Within DFT (r2SCAN), BaMg2In2N4 (barium magnesium indium nitride) in No. 194 is found to have a net moment of 0.00 μB per atom.

Within DFT (r2SCAN), Mg3Hf5B8 (magnesium hafnium boride) in No. 187 is found to have a net moment of 0.00 μB per atom.

ZrWMoO7 in P1 was studied in r2SCAN+rVV10, where its net moment equals 0.00 μB per atom.

B33 TiNi in No. 63 was studied in DFT (r2SCAN), where its net moment equals 0.00 μB per atom.

Within DFT (r2SCAN), Au2Si3Bi in No. 63 is found to have a net moment of 0.00 μB per atom.

Cu4Mn3FeIn8O20 in No. 187 was studied in r2SCAN+U (remark: the magnetic order is undecided), where its net moment equals 0.19 μB per atom.

Within DFT (r2SCAN), In7Si2 (indium silicide) in No. 12 is found to have a net moment of 0.00 μB per atom.

Within r2SCANh, cubic Ca3N2 is found to have a net moment of 0.00 μB per atom.

Si2O3Se in No. 46 was studied in DFT (r2SCAN), where its net moment equals 0.00 μB per atom.

Within r2SCAN+rVV10, Rb3PbO (rubidium lead oxide) in No. 166 is found to have a net moment of 0.00 μB per atom.

BiCu4O3 (bismuth copper oxide) in No. 125 was studied in r2SCAN+rVV10, where its net moment equals 0.00 μB per atom.

Within DFT (r2SCAN), intermetallic Co2NiPt in No. 63 is found to have a net moment of 1.29 μB per atom.

Within DFT (r2SCAN), intermetallic CrRhSn2 in No. 164 is found to have a net moment of 0.00 μB per atom.

WCuSi (tungsten copper silicide) in No. 12 was studied in DFT (r2SCAN), where its net moment equals 0.00 μB per atom.

Within r2SCAN+U, NaCuNi3O8 (sodium copper nickel oxide) in No. 166 is found to have a net moment of 0.00 μB per atom.

Bi2UO6 (bismuth uranium oxide) in No. 12 was studied in DFT (r2SCAN), where its net moment equals 0.00 μB per atom.